{"formula": "CuAuIn4", "sg": "P4/mmm", "xc": "LDA", "remark": "doubtful", "excess enthalpy over a mechanical mixture of Fm-3m AuIn2 and Fm-3m CuIn2 [meV atom⁻¹]": -2.180}
{"formula": "ordered CdGe0.5Si0.5Bi2", "sg": "I-4, #82", "case": "at a pressure of 3 GPa", "xc": "PBEsol", "DOS near E_F (about ±0.2 eV) [states/eV per atom]": 0.073}
{"formula": "InGa2P3", "sg": "C222_1, #20", "case": "in the InGa2As3 lattice", "xc": "HSE06", "calculated VBM–CBM gap [eV]": 1.30}
{"formula": "ordered CaCuP0.5As0.5", "sg": "P-6m2, #187", "xc": "HSE06", "calculated E_g^dir [eV]": 1.406}
{"formula": "SrMg2Bi2", "sg": "I4/mmm", "xc": "PBEsol+D3", "lowest zone-center optical phonon frequency (negative if imaginary) [1/cm]": 61.75}
{"formula": "Rb2SnMg2Te4", "sg": "C2/m", "xc": "r²SCAN", "mean bond length between the Rb site and its 8 nearest neighbours [Å]": 3.861}
{"formula": "PbGe2", "sg": "Imm2, #44", "xc": "PBEsol", "DOS near E_F (about ±0.2 eV) [states/eV per atom]": 0.144, "modulus of rigidity (Hill average) [GPa]": 23.83, "VRH-averaged elastic modulus E [GPa]": 61.29, "ν_H": 0.286, "v_L (polycrystal) [km/s]": 3.406, "polycrystalline shear wave velocity [km/s]": 1.864}
{"formula": "MgLaAg2Cu2", "sg": "P-3m1, #164", "xc": "PET-MAD-S 1.6 (machine-learned potential)", "formation energy per atom [eV atom⁻¹]": -0.14}
{"formula": "RhPt2Zn", "sg": "Cmmm, #65", "case": "(001) plane strained biaxially by -4.5%", "xc": "r2SCAN+SOC", "average volume per atom [A^3/atom]": 13.8}
{"formula": "BaVF6", "sg": "R-3m, #166", "xc": "AM05", "highest spin moment of any atom [μ_B]": 0.937}
{"formula": "ScLaInSn", "sg": "F-43m, #216", "xc": "PET-OMat-S (machine-learned potential)", "average volume per atom [A^3/atom]": 27.1}
{"formula": "AgCu2SbSe4", "sg": "I-42m, #121", "xc": "r²SCAN", "lowest zone-center optical phonon frequency (negative if imaginary) [1/cm]": 30.35, "Tr(κ_L)/3 at room temperature [W/mK]": 1.387, "phonon thermal conductivity perpendicular to the c-axis at room temperature [W/mK]": 1.512, "c-axis component of the lattice thermal conductivity tensor at room temperature [W/mK]": 1.135, "isotropic average of the lattice thermal conductivity tensor at room temperature in the absence of isotopic disorder [W/mK]": 1.389}